{"compound": "InLaSe2", "space_group": "No. 166", "method": "r²SCAN", "donor level depth EC − ED (hydrogenic model) [meV]": 31.5, "orbit radius of a donor electron in the hydrogenic model [Å]": 7.9, "static dielectric constant for point-charge screening": 29.9}
{"compound": "MgCuLaS3", "space_group": "No. 63", "method": "r²SCAN", "donor level depth EC − ED (hydrogenic model) [meV]": 39.0, "orbit radius of a donor electron in the hydrogenic model [Å]": 9.8, "static dielectric constant for point-charge screening": 18.8}
{"compound": "GaIn2N3", "space_group": "No. 33", "method": "r²SCAN", "donor level depth EC − ED (hydrogenic model) [meV]": 6.9, "orbit radius of a donor electron in the hydrogenic model [Å]": 84.3, "static dielectric constant for point-charge screening": 12.5}
{"compound": "Al10MgO16", "space_group": "No. 160", "method": "r²SCAN", "donor level depth EC − ED (hydrogenic model) [meV]": 106.0, "orbit radius of a donor electron in the hydrogenic model [Å]": 8.1, "static dielectric constant for point-charge screening": 8.4}
{"compound": "Rb2Si3O7", "space_group": "R-3m", "method": "r²SCAN", "donor level depth EC − ED (hydrogenic model) [meV]": 130.65, "orbit radius of a donor electron in the hydrogenic model [Å]": 7.2, "static dielectric constant for point-charge screening": 8.0}
{"compound": "InMgCuBaSe4", "space_group": "No. 82", "method": "r²SCAN", "donor level depth EC − ED (hydrogenic model) [meV]": 22.9, "orbit radius of a donor electron in the hydrogenic model [Å]": 27.5, "static dielectric constant for point-charge screening": 11.4}
{"compound": "chalcopyrite ZnGeAs2", "method": "r²SCAN", "donor level depth EC − ED (hydrogenic model) [meV]": 2.6, "orbit radius of a donor electron in the hydrogenic model [Å]": 182.3, "static dielectric constant for point-charge screening": 15.1}
{"compound": "In10MgSe10S6", "space_group": "No. 160", "method": "r2SCAN+rVV10", "donor level depth EC − ED (hydrogenic model) [meV]": 7.2, "orbit radius of a donor electron in the hydrogenic model [Å]": 72.1, "static dielectric constant for point-charge screening": 13.9}
{"compound": "HoLaTl2O6", "space_group": "No. 7", "method": "r²SCAN", "donor level depth EC − ED (hydrogenic model) [meV]": 16.5, "orbit radius of a donor electron in the hydrogenic model [Å]": 19.3, "static dielectric constant for point-charge screening": 22.5}
{"compound": "Bi3SbS6", "space_group": "No. 11", "method": "r2SCAN+rVV10", "donor level depth EC − ED (hydrogenic model) [meV]": 1.8, "orbit radius of a donor electron in the hydrogenic model [Å]": 75.1, "static dielectric constant for point-charge screening": 57.2}
{"compound": "BaMgTe2", "space_group": "R-3m", "method": "r2SCAN+rVV10", "donor level depth EC − ED (hydrogenic model) [meV]": 31.2, "orbit radius of a donor electron in the hydrogenic model [Å]": 14.3, "static dielectric constant for point-charge screening": 15.8}
{"compound": "Mg14CdZnO16", "space_group": "P4/mmm", "method": "r²SCAN", "donor level depth EC − ED (hydrogenic model) [meV]": 47.45, "orbit radius of a donor electron in the hydrogenic model [Å]": 12.8, "static dielectric constant for point-charge screening": 11.7}
{"compound": "GeO2", "space_group": "No. 62", "method": "r²SCAN", "donor level depth EC − ED (hydrogenic model) [meV]": 53.2, "orbit radius of a donor electron in the hydrogenic model [Å]": 13.6, "static dielectric constant for point-charge screening": 9.9}
{"compound": "Y2CaO4", "space_group": "No. 227", "method": "r²SCAN", "donor level depth EC − ED (hydrogenic model) [meV]": 100.2, "orbit radius of a donor electron in the hydrogenic model [Å]": 5.8, "static dielectric constant for point-charge screening": 12.6}
{"compound": "Si15C17", "space_group": "No. 111", "method": "r²SCAN", "donor level depth EC − ED (hydrogenic model) [meV]": 52.5, "orbit radius of a donor electron in the hydrogenic model [Å]": 14.0, "static dielectric constant for point-charge screening": 9.7}
{"compound": "BaZnBO3F", "space_group": "No. 174", "method": "r²SCAN", "donor level depth EC − ED (hydrogenic model) [meV]": 122.63, "orbit radius of a donor electron in the hydrogenic model [Å]": 6.6, "static dielectric constant for point-charge screening": 9.7}